Computed values

GGA-PBEsol predicts that rhombohedral CrB3 in R-3m (at the lattice parameters of MoB3) has a stiffness matrix element C44 of 137.5 GPa, a Voigt-Reuss-Hill Poisson ratio ν_VRH of 0.124, a vL (polycrystal) of 9.246 km/s, a polycrystalline shear wave velocity of 6.058 km/s and a θD from the mean sound velocity of 948.1 K.

PET-MAD-S 1.6 (machine-learned potential) gives tetragonal Al2AuPtLa in P4/nmm a stiffness matrix element C44 of 34.48 GPa, a Voigt-Reuss-Hill Poisson ratio ν_VRH of 0.365, a vL (polycrystal) of 3.765 km/s, a polycrystalline shear wave velocity of 1.736 km/s and a θD from the mean sound velocity of 213.6 K.

GGA-PBEsol gives trigonal Bi2Pb2NaRb in P3m1 a stiffness matrix element C44 of 11.71 GPa, a Voigt-Reuss-Hill Poisson ratio ν_VRH of 0.299, a vL (polycrystal) of 2.141 km/s, a polycrystalline shear wave velocity of 1.147 km/s and a θD from the mean sound velocity of 114.2 K.

GGA-PBEsol predicts that tetragonal AgCsBr2Cl in I4/mmm has a stiffness matrix element C44 of 11.72 GPa, a Voigt-Reuss-Hill Poisson ratio ν_VRH of 0.328, a vL (polycrystal) of 3.130 km/s, a polycrystalline shear wave velocity of 1.584 km/s and a θD from the mean sound velocity of 172.0 K.